According to PBEsol, ordered NiGe₀.₅Si₀.₅ (P2₁/m, no. 11) (at 5 GPa) has a V/N of 12.1 Å3/atom. According to rVV10, ZrPtSi₂ (Pmn2₁, no. 31) has a N(E) within ~0.2 eV of EF of 0.297 states/eV per atom. According to revPBE, rhombohedral barium titanium oxide (remark: doubtful: it includes the strain energy of another functional's geometry) has an energy per atom referenced to the Pm3̄m structure of -20.66 meV atom⁻¹. According to r2SCAN, CoCuAl₅ (Cm, no. 8) (+2.4% uniaxial strain along [010], other dimensions held) has a ⟨dNN⟩ of 2.522 angstrom, a d_min(Al–first shell) of 2.477 angstrom and a first-shell Al bond distance (max.) of 3.078 angstrom.